DFT results

Compound, Space group, System, Method, Result, measured
K4NaCe3S8, R-3m, -, r²SCAN+rVV10, heat of formation -1.9 eV/atom, -
K2PbThS4, P2/m, -, HSE06, calculated minimum direct band gap 2.79 eV; calculated fundamental gap including spin–orbit effects 2.48 eV; calculated spin-orbit-corrected direct band-gap energy 2.77 eV, -
Gd3FeO6, Cmc21, Mössbauer hyperfine parameters of 155Gd, r2SCAN, average isomer shift relative to the SmPd3 source 0.52 mm/s, -
C8H16N2O2, P21/c, -, r²SCAN+rVV10, modulus of rigidity 6.5 GPa; Young's modulus 16.6 GPa; ν 0.28; ρ 1.21 g/cm³; inverse volume compressibility 12.0 GPa; A^U 2.6, -
DyPSe4, P-1, -, r²SCAN+rVV10, electron effective mass 0.76 m₀, -
La2Ir3ZnGe4, P-4m2, -, r2SCAN, heat of formation -0.8 eV/atom, -
Ba2MgBi2, Cmc21, -, r²SCAN+rVV10, "K/μ 1.76; longitudinal sound velocity vL 2.94 km/s; transverse elastic wave velocity vt 1.67 km/s; average elastic wave velocity vm 1.86 km/s; characteristic Debye temperature Θ 162 K; κL,min 0.30 W m-1 K-1", -
Cs2PdCrS4, Fddd, -, r²SCAN+rVV10 shifted to the HSE06 gap, RI (long-wavelength limit) 2.67; high-frequency relative permittivity 7.14; refractive index at 589 nm 3.09; Δn (long-wavelength limit) 0.520; birefringence Δn at 589 nm 1.596; optical absorption edge at 1 μm⁻¹ (direct transitions only) 1.17 eV, -
LaAgCd, P-6m2, -, r2SCAN, lanthanum electric field gradient (Vzz) 11.1 ×10²¹ V/m²; η of the EFG at La 0.00; La quadrupolar coupling constant CQ (absolute value) 55.5 MHz; highest zero-field quadrupole resonance frequency of the La nuclei 11.9 MHz; silver electric field gradient (Vzz) 13.7 ×10²¹ V/m²; η of the EFG at Ag 0.00, -
CoThBr, P-3m1, -, r²SCAN+rVV10, "unsigned on-site spin magnetic moment (Co, w/ SOC) 0.50 μB", -
Y2Ni3PtGa2, P3m1, -, r2SCAN, Y 4d electron count per atom (filled states) 2.1; occupied Y 4d band centre relative to EF -2.57 eV; Ni 3d electron count per atom (filled states) 8.9; occupied Ni 3d band centre relative to EF -1.77 eV; Pt 5d electron count per atom (filled states) 9.0; occupied Pt 5d band centre relative to EF -3.80 eV, -
YbCrTeO6, P-31c, -, r²SCAN+U, maximum spin moment within an atomic sphere 2.39 μB; min E(other magnetic orders) − min E(altermagnetic orders) -128 meV per magnetic atom, -
CsYPuI6, P312, -, r²SCAN+U, average Bader volume per Cs atom 42.1 Å³; average Bader volume per Y atom 16.3 Å³; average Bader volume per Pu atom 26.1 Å³; average Bader volume per I atom 55.9 Å³, -
Sr3PdSn3Bi2, P-62m, -, r²SCAN+rVV10, Im ε_inter at ħω = 0.5 eV 51; Im ε_inter at ħω = 0.75 eV 28; Im ε_inter at ħω = 1 eV 18; Im ε_inter at ħω = 1.25 eV 14; Im ε_inter at ħω = 1.5 eV 15; Im ε_inter at ħω = 2 eV 14, -
Na2Mg2F7, Fd-3m, -, r2SCAN, real part of the dielectric function at 633 nm 1.0; imaginary permittivity ε″ at 633 nm 0.15, -
Ti4N5, I4/m, -, r2SCAN, average Bader volume per Ti atom 7.4 Å³; average Bader volume per N atom 12.4 Å³, -
Sc4MgSnC2, P-6m2, Mössbauer hyperfine parameters of 119Sn, r2SCAN, chemical isomer shift of tin relative to SnO2 or CaSnO3 2.22 mm/s; nuclear quadrupole splitting of Sn 3.04 mm/s; tin electric field gradient (Vzz) -36.7 ×10²¹ V/m²; η of the EFG at Sn 0.00, -
Ba2PdPt4Sn3, P-4m2, -, r2SCAN, nearest-neighbour Pt–Sn distance 2.67 Å; nearest-neighbour Pd–Pt distance 2.74 Å; nearest-neighbour Ba–Pt distance 3.49 Å, -
Tl2CePuSe4, P2/m, -, r²SCAN+rVV10, heat of formation -1.5 eV/atom, -
AgInGaBi, F-43m, -, r2SCAN, mean net atomic charge of Ag from Bader analysis -0.15 e; mean net atomic charge of In from Bader analysis 0.24 e; mean net atomic charge of Ga from Bader analysis -0.01 e; mean net atomic charge of Bi from Bader analysis -0.08 e, -
Lu(HSeO3)(SeO3)·2H2O, P212121, -, r²SCAN+rVV10, energy above hull (E_hull) 0.0 meV/atom; E_coh per atom 4.27 eV/atom; ρ 4.45 g/cm³, -
CaIn2Ga, P4/mmm, -, r2SCAN, In quadrupolar coupling constant CQ (absolute value) 111 MHz; highest zero-field quadrupole resonance frequency of the In nuclei 18.1 MHz; gallium electric field gradient (Vzz) 4.66 ×10²¹ V/m²; η of the EFG at Ga 0.00; Ga quadrupolar coupling constant CQ (absolute value) 19.3 MHz; highest zero-field quadrupole resonance frequency of the Ga nuclei 9.63 MHz, -
TiNi6Al5, Immm, -, r2SCAN, Drude plasma frequency 4.22 eV; root-mean-square Fermi velocity 4.12 ×10⁵ m/s; ρ0λ product 11.9 ×10⁻¹⁶ Ω m²; lowest plasma frequency ωp 3.43 eV; maximum plasma frequency 4.82 eV; resistivity scaling figure of merit ρλ for the best axis 9.31 ×10⁻¹⁶ Ω m², -
CsCl-type OsSi, -, -, HSE06, calculated band-gap energy 0.0 eV, "OsSi (cubic FeSi type, P213): band gap 0.34 eV (300 K)"